When Sb on Si's site next to a vacancy of Si in diamond cubic Si [Fd-3m] (charge -2, spin 1/2, about D3d symmetry, nucleus: Si with 4 Si at 2.36 to 2.39 Å, 2.39 Å from the atom with the most spin, mean of 6 alike) is calculated with r²SCAN on HSE06 geometries (remark: probably depends on the cell's size; sensitive to the k-mesh; rough, as it's sensitive to the k-mesh; the isotropic part lacks core polarization), the isotropic ²⁹Si hyperfine coupling a is -11.0 MHz and the axial ²⁹Si hyperfine coupling b (A∥ = a + 2b) is -2.41 MHz.

When iron at the silicon position in 4H-silicon carbide (4H polytype, charge +1, spin 3/2, on the hexagonal site of Si, about C3v symmetry, nucleus: Si with 4 C at 1.87 to 1.89 Å, 3.13 Å from the atom with the most spin, mean of 3 alike) is calculated with r²SCAN on HSE06 geometries (remark: the ground state is unsure; the isotropic part lacks core polarization), the isotropic ²⁹Si hyperfine coupling a is -12.2 MHz and the axial ²⁹Si hyperfine coupling b (A∥ = a + 2b) is -1.29 MHz.

When manganese at the silicon position in beta-silicon nitride [#176] (charge -1, spin 2, about Cs symmetry, nucleus: Si with 4 N at 1.69 to 1.74 Å, 3.04 Å from the atom with the most spin) is calculated with PBEsol on HSE06 geometries (remark: the isotropic part lacks core polarization), the isotropic ²⁹Si hyperfine coupling a is -6.67 MHz and the axial ²⁹Si hyperfine coupling b (A∥ = a + 2b) is -0.62 MHz.